Computed values

DFT (r2SCAN) gives a Si dangling bond (backed by three C) with added F near the interface of Al2O3 on 4H-SiC(0001) (0.9 Å into the 4H-SiC from interface 1, the Si face, (0001), of 4H-SiC against Al2O3) (remark: one site in one model; the site was built around H, so may be tight; a lower structure may be missing; not checked against measurements) a defect passivation energy (products minus reactants) for a molecular F2 reservoir, with E_F midway between the VBM and CBM of 4H-SiC of -5.49 eV and a passivation reaction energy (negative if exothermic) from HF, releasing 1/2 H2 (Fermi level at mid-gap of 4H-SiC) of -2.67 eV.
HISS predicts that an O vacancy with added F near the interface of amorphous HfO2 on amorphous InGa3Zn2O8 (0.2 Å into the amorphous HfO2 from interface 1) (remark: one site in one model; includes a wider rearrangement of the stack; a lower structure may be missing; not checked against measurements) has a reaction energy for defect passivation using F2 molecules as source or sink of atoms, Fermi level at the middle of the amorphous InGa3Zn2O8 band gap (exothermic negative) of -2.35 eV and a reaction energy of passivation by HF with release of 1/2 H2, Fermi level at midgap of amorphous InGa3Zn2O8 (negative = exothermic) of 0.69 eV.
HISS gives a Si dangling bond (backed by three O) with added F near the interface of SiO2 on Si(001) (model 4) (within non-crystalline SiO2, 3.8 Å from interface no. 1) (remark: one site in one model; the site was built around H, so may be tight; a lower structure may be missing; not checked against measurements) a passivation reaction energy referenced to molecular F2 (E_F at Si mid-gap, negative = exothermic) of -5.69 eV and a reaction energy for passivation by HF with release of 1/2 H2 (E_F at Si mid-gap, negative = exothermic) of -2.65 eV.
hybrid DFT (HSE06) predicts that V_O with added F near the a-SiO2/a-InGaZnO4 interface (within non-crystalline InGaZnO4, 0.8 Å from interface no. 1) (remark: one site in one model; a lower structure may be missing; not checked against measurements) has a reaction energy for defect passivation using F2 molecules as source or sink of atoms, Fermi level at the middle of the amorphous InGaZnO4 band gap (exothermic negative) of -3.58 eV and a reaction energy of passivation by HF with release of 1/2 H2, Fermi level at midgap of amorphous InGaZnO4 (negative = exothermic) of -0.67 eV.
DFT (r2SCAN) predicts that a Si dangling bond (backed by two O and one Si) with added F near the interface of SiO2 on Si0.75Ge0.25(110) strained to Si (within non-crystalline SiO2, 1.4 Å from interface no. 1) (remark: one site in one model; the site was built around H, so may be tight; a lower structure may be missing; not checked against measurements) has a passivation energy ΔE_pass w.r.t. molecular F2 at E_F − E_VBM = E_g/2 in Si0.75Ge0.25 (< 0 if exothermic) of -5.83 eV and a passivation reaction energy (negative if exothermic) from HF, releasing 1/2 H2 (Fermi level at mid-gap of Si0.75Ge0.25) of -3.01 eV.
DFT (r2SCAN) gives an O vacancy with added 2 F near the interface of amorphous Al2O3 on amorphous InGaZn4O7 (2.2 Å into the amorphous InGaZn4O7 from interface 1) (remark: one site in one model; a lower structure may be missing; not checked against measurements) a reaction energy for defect passivation using F2 molecules as source or sink of atoms, Fermi level at the middle of the amorphous InGaZn4O7 band gap (exothermic negative) of -7.14 eV and a passivation energy from 2 HF with H2 as by-product, negative when exothermic, Fermi level mid-gap in amorphous InGaZn4O7 of -1.51 eV.
hybrid DFT (HSE06) predicts that an O vacancy with 2 added F atoms near the amorphous Al2O3/bixbyite In2O3(001) interface (within non-crystalline Al2O3, 0.1 Å from interface no. 1) (remark: one site in one model; a nearby site is lower; a lower state of another sort isn't counted; a lower structure may be missing; not checked against measurements) has an energy of the passivation reaction (products minus reactants), with the atomic chemical potential set by F2 molecules and E_F at the centre of the gap of bixbyite In2O3 of -5.06 eV and a passivation reaction energy (negative if exothermic) from 2 HF, releasing H2 (Fermi level at mid-gap of bixbyite In2O3) of 0.75 eV.
hybrid DFT (HSE06) gives a •C≡Si3 center with F added close to the SiO2/4H-SiC{0001} interface (C-face (000-1) 4H-SiC under study at interface 2 with SiO2, defect depth 0.9 Å in the 4H-SiC) (remark: one site in one model; the site was built around H, so may be tight; a lower structure may be missing; not checked against measurements) a defect passivation energy (products minus reactants) for a molecular F2 reservoir, with E_F midway between the VBM and CBM of 4H-SiC of -2.80 eV and a passivation reaction energy (negative if exothermic) from HF, releasing 1/2 H2 (Fermi level at mid-gap of 4H-SiC) of 0.10 eV.
HISS predicts that near-interface N_O plus F in an a-Al2O3/a-InGaZnO4 stack (within non-crystalline InGaZnO4, 2.5 Å from interface no. 1) (remark: one site in one model; includes a wider rearrangement of the stack; its depth differs with its charge; not checked against measurements) has a reaction energy for defect passivation using F2 molecules as source or sink of atoms, Fermi level at the middle of the amorphous InGaZnO4 band gap (exothermic negative) of -2.38 eV and a reaction energy of passivation by HF with release of 1/2 H2, Fermi level at midgap of amorphous InGaZnO4 (negative = exothermic) of 0.66 eV.
HSE06+D3(BJ) gives a Se vacancy with added 2 F near the interface of amorphous HfO2 on monolayer WSe2 (1.6 Å into the monolayer WSe2 from interface 1) (remark: one site in one model; not checked against measurements) a passivation reaction energy (negative if exothermic) exchanging atoms with F2 molecules (Fermi level at mid-gap of monolayer WSe2) of -7.77 eV and a passivation reaction energy (negative if exothermic) from 2 HF, releasing H2 (Fermi level at mid-gap of monolayer WSe2) of -1.96 eV.
DFT (r2SCAN) predicts that oxygen vacancy with 2 incorporated fluorine atoms near the interface of amorphous HfO2 on amorphous InGaZn4O7 (within non-crystalline HfO2, 0.2 Å from interface no. 1) (remark: one site in one model; the defect moves or rebonds away from this site; a lower structure may be missing; not checked against measurements) has a reaction energy for defect passivation using F2 molecules as source or sink of atoms, Fermi level at the middle of the amorphous InGaZn4O7 band gap (exothermic negative) of -4.30 eV and a passivation energy from 2 HF with H2 as by-product, negative when exothermic, Fermi level mid-gap in amorphous InGaZn4O7 of 1.33 eV.
DFT (r2SCAN) predicts that an O vacancy with added F near the interface of orthorhombic Hf0.5Zr0.5O2(100) on amorphous SiO2 (0.7 Å into the orthorhombic Hf0.5Zr0.5O2 from interface 1) (remark: one site in one model; not checked against measurements) has a passivation reaction energy (negative if exothermic) exchanging atoms with F2 molecules (Fermi level at mid-gap of orthorhombic Hf0.5Zr0.5O2) of -4.88 eV and a passivation reaction energy (negative if exothermic) from HF, releasing 1/2 H2 (Fermi level at mid-gap of orthorhombic Hf0.5Zr0.5O2) of -2.06 eV.
DFT (r2SCAN) predicts that an O vacancy with added F near the interface of Al2O3 on As-terminated In0.5Ga0.5As(001) (1.0 Å into the amorphous Al2O3 from interface 1, the upper As-terminated (001) face of In0.5Ga0.5As against Al2O3) (remark: one site in one model; includes a wider rearrangement of the stack; not checked against measurements) has a passivation energy ΔE_pass w.r.t. molecular F2 at E_F − E_VBM = E_g/2 in In0.5Ga0.5As (< 0 if exothermic) of -4.18 eV and a passivation reaction energy (negative if exothermic) from HF, releasing 1/2 H2 (Fermi level at mid-gap of In0.5Ga0.5As) of -1.36 eV.
DFT (r2SCAN) predicts that V_O with added F near the a-HfO2/a-In3GaZn2O8 interface (within non-crystalline HfO2, 5.1 Å from interface no. 1) (remark: one site in one model; the defect moves or rebonds away from this site; a lower structure may be missing; not checked against measurements) has a reaction energy for defect passivation using F2 molecules as source or sink of atoms, Fermi level at the middle of the amorphous In3GaZn2O8 band gap (exothermic negative) of -4.03 eV and a reaction energy of passivation by HF with release of 1/2 H2, Fermi level at midgap of amorphous In3GaZn2O8 (negative = exothermic) of -1.21 eV.
HISS gives a Ga dangling bond (backed by three N) with added F near the interface of Al2O3 on Al0.25Ga0.75N(0001) (0.8 Å deep in Al0.25Ga0.75N, interface 1, Ga-face (0001) Al0.25Ga0.75N/Al2O3) (remark: one site in one model; the site was built around H, so may be tight; a lower structure may be missing; the passivant also bonds to other atoms; not checked against measurements) a passivation energy ΔE_pass w.r.t. molecular F2 at E_F − E_VBM = E_g/2 in Al0.25Ga0.75N (< 0 if exothermic) of -3.85 eV and a passivation reaction energy (negative if exothermic) from HF, releasing 1/2 H2 (Fermi level at mid-gap of Al0.25Ga0.75N) of -0.81 eV.
r2SCAN+rVV10 predicts that an O vacancy with added F near the interface of amorphous HfO2 on monolayer MoS2 (within non-crystalline HfO2, 1.1 Å from interface no. 1) (remark: one site in one model; the defect moves or rebonds away from this site; a lower structure may be missing; not checked against measurements) has a passivation reaction energy (negative if exothermic) exchanging atoms with F2 molecules (Fermi level at mid-gap of monolayer MoS2) of -3.85 eV and a passivation reaction energy (negative if exothermic) from HF, releasing 1/2 H2 (Fermi level at mid-gap of monolayer MoS2) of -1.03 eV.